Computed values

At the HSE06 ΔSCF level, a Ge atom (bonded to 3 Ge at 2.46 to 2.51 Å; 0.0 Å from the defect's centre; 2.0 Å into the Ge from the interface) at a Ge dangling bond (backed by three Ge) (charge -1; 2.0 Å into the Ge from the interface) in a stack of Ge(001) with an overlayer of GeO2 (model 2) (remark: atoms' shifts narrowly missed their lab check; one small model of the interface) shows a defect-induced shift in the Ge 2p binding energy of the same atom of -1.03 eV.
At the HSE06//r2SCAN+rVV10 level, rearranged bare β-Si3N4(0001) after 3-for-1 replacement of nitrogen by bromine (1.3 N replaced per nm²) (A = 1.50 nm² per surface cell) (remark: a rebuilt layer, which a real surface needn't reach) shows an energy of the highest occupied electronic state in the slab's upper half, with the vacuum level at zero of -7.33 eV and an E_LUMO − E_vac for the upper half of the slab of -3.12 eV.
At the r2SCAN+rVV10 level, a 6-atom Zn cluster on TiN(111), with a full layer of NH in the places of the next N (lowest form found, unreacted with the surface) (remark: this method missed its lab check; an idealized termination) shows an E_b/n relative to isolated adatoms (positive = attractive) of 0.42 eV, a ΔE for detaching one adatom to infinite separation on the surface of 0.37 eV, an energy per atom relative to the bulk metal of 1.05 eV and an average binding energy per atom of the supported cluster, free-atom reference (positive = bound) of 0.63 eV.
According to DLPNO-CCSD(T)/CBS//B3LYP-D4 plus ωB97M-V/SMD solvation with no outer waters and a literature proton hydration energy, the aqueous equilibrium [Bi(C2H8N2)(H2O)5]³⁺ ⇌ [Bi(C2H8N2)(OH)(H2O)4]²⁺ + H⁺ (ligand, in any protonation state: ethylenediamine) (remark: the same calculation in ωB97M-V/SMD missed its lab check; the method's mean absolute error on like measurements is 4.4 log units) has an acid ionization constant (pK_a) at 25 °C of -1.5.
At the rev-vdW-DF2 level, Ir in place of one Si atom 4.5 Å below the Si-terminated hexagonal MoSi2(10-11) surface shows an Ir height above the topmost atoms of the clean surface of -4.52 angstrom, an off-center displacement of Ir of 0.05 angstrom, an Ir–Si NN distance of 2.49 angstrom, an Ir–Mo NN distance of 2.67 angstrom, a net charge on iridium (Bader partitioning) of -1.17 e and a maximal displacement magnitude among host atoms of 0.16 angstrom.
At the HSE level, a substitutional vanadium impurity in diamond (C) (total spin moment of 1 μB in the 0 charge state and 2 μB in the -1 charge state) (remark: such values missed their lab check) shows an emission FWHM at 0 K for electron capture in charge state 0 of 0.16 eV and a luminescence band width at 0 K for capture of a hole by the defect with charge -1 of 0.15 eV.
According to RPBE//r2SCAN+rVV10, the removal of one surface atom as RhO2(g) on O adsorbed on clean Rh(111), coverage 5.4 nm⁻² (A = 0.75 nm² per surface cell) (remark: not checked against measurements; an upper bound; its electronic state is in doubt; r2SCAN+rVV10's magnetism here may be an artefact) has a ΔE_removal at the most favorable site found, with any ligands drawn from the surface of 5.01 eV.
According to r²SCAN, Sb on Si's site next to interstitial F in zinc-blende SiGe (F-43m) (an ordered alloy, charge 0, Cs symmetry, local vibrational mode: the 3rd highest of 5 found about its light atoms, in a phonon gap) (remark: the defect has a further local mode, which wasn't calculated) has a mode kinetic energy fraction on the 4th-largest contributor of 4 nearby Ge atoms of 0.02 and an angle between ⟨111⟩ and the displacement of the defect F atom of 9 deg.